1. AlGeSe (space group P-3m1, #164), (0001) face: r²SCAN+rVV10 IP 4.46 eV
2. barium bismuth indium selenide Ba2BiInSe5 (space group Pnma, #62), (011) face: r²SCAN+rVV10 IP 4.94 eV
3. hafnium tin oxide Hf3SnO7 (space group P2_1/c, #14), (100) face: r²SCAN IP 5.83 eV
4. Mg3(SO4)2(SeO4) (space group Pnma, #62), (130) face: r²SCAN IP 7.83 eV
5. Li6MgO4 (space group Fd-3m), (110) surface: r²SCAN IP 4.65 eV
6. In3AsSe3 (space group Cm, #8), (010) face: r²SCAN IP 5.51 eV
7. CuV2O6 (copper metavanadate) (space group P-1, #2), (001) face: r²SCAN+U+rVV10 IP 8.37 eV
8. lithium zinc sulfide Li4Zn3S5 (space group R3m, #160), (11-20) face: r²SCAN IP 5.71 eV
9. CaTe (calcium telluride) (space group P6_3/mmc, #194), (0001) face: r²SCAN+rVV10 IP 5.34 eV
10. BS (boron monosulfide) (space group P-3c1, #165), (0001) face: r²SCAN+rVV10 IP 5.78 eV
11. Ga2GeTe4 (space group R-3m, #166), (0001) face: r²SCAN+rVV10 IP 4.45 eV
12. TeSO6 (space group C2/m, #12), (001) face: r²SCAN+D4 IP 9.68 eV
13. Fe4Sb2O9 (space group P321), (0001) surface: r²SCAN+U IP 5.55 eV
14. aluminum niobium molybdenum oxide AlNbMoO6 (space group Cmmm, #65), (100) face: r²SCAN+rVV10 IP 5.19 eV
15. rubidium scandium arsenide Rb3ScAs2 (space group Ibam, #72), (010) face: r²SCAN IP 1.66 eV
16. Au2SiS3 (space group Cmce), (021) surface: r²SCAN+rVV10 IP 6.01 eV